Computed values

r²SCAN gives the (101) surface of Ge2 Ir3 Li1 (Pnma, no. 62) a work function of 4.06 eV.
r²SCAN+rVV10 predicts that the (110) surface of LiPt2Al (Fm-3m) has a work function of 4.52 eV.
r²SCAN+rVV10 predicts that the (10-12) surface of Ca1 Cu1 P1 (P63/mmc, no. 194) has a work function of 3.22 eV.
r²SCAN predicts that the (150) surface of B2 Ni1 Sc1 (Cmcm, no. 63) (NM calculation) has a work function of 3.85 eV.
r²SCAN predicts that the (10-1) surface of Ga1 Ir1 (C2/m, no. 12) has a work function of 4.79 eV.
r²SCAN gives the (10-10) surface of Ga1 O1 Ti2 (P63/mmc, no. 194) a work function of 3.53 eV.
r²SCAN predicts that the (100) surface of Bi1 Hf2 Lu1 Pt3 Sn2 (C2221, no. 20) has a work function of 3.73 eV.
r²SCAN+rVV10 predicts that the (100) surface of Cu1 Ir1 Te2 (Pnnm, no. 58) has a work function of 5.04 eV.